First-principles data

formula, case, method, Sc-N WBO (bond to leaving group), IAO atomic charge at the Sc centre [e], IAO-derived partial atomic charge on the N being displaced [e], Wiberg bond index of the forming Sc–F bond
"first transition state in ScN etching by aqueous HF with H3O⁺, modeled as Sc-N bond breaking in the ScCl2(H2O)-NHSc(OH)2(H2O) cluster", "3 further explicit waters, etchant at 1 mol/L, its parts already together, a path on which the metal first binds the new group; at this point: Sc-F forms", ωB97M-V/SMD//B3LYP-D4, 0.45, 1.19, -0.99, 0.11